{"formula": "La2SnBi5", "sg": "Cmmm", "xc": "r2SCAN+rVV10", "E_form [eV atom⁻¹]": -0.62}